First-principles data

Al<sub>2</sub>GaTe<sub>3</sub> in C2/m, #12
functional: r2SCAN meta-GGA
mean nearest-neighbour (NN) distance of aluminum for a coordination number of 6: 2.903 angstrom

AlGa<sub>3</sub>Ti<sub>2</sub>O<sub>10</sub> in Cm, #8
functional: r2SCAN meta-GGA
mean nearest-neighbour (NN) distance of aluminum for a coordination number of 6: 1.927 angstrom
mean nearest-neighbour (NN) distance of gallium for a coordination number of 6: 2.005 angstrom